Simulation summary

formula & space group & theory & degree of spin polarisation of a current flowing in the best direction [%] & largest altermagnetic band splitting [eV] & average altermagnetic spin splitting [eV] & energy of the lowest non-altermagnetic order relative to the lowest altermagnetic order [meV per magnetic atom] \\
\hline
FeSbO4 & P21/c & r2SCAN+U & 0.00 & 0.00 & 0.000 & -3.8 \\